First-principles data

We ran HISS on an O vacancy with added H near the interface of SiO2 on 4H-SiC(11-20) (0.6 Å into the amorphous SiO2 from interface 1) (remark: one site in one model; one charge is only metastable; the passivant doesn't stay bonded at the defect; the same calculation in HSE06 missed its lab check) and found that its position of the +3/+2 charge transition level relative to the valence-band maximum of 4H-SiC is -0.24 eV, its position of the +3/+1 charge transition level relative to the valence-band maximum of 4H-SiC is -0.44 eV and its position of the +2/+1 charge transition level relative to the valence-band maximum of 4H-SiC is -0.63 eV.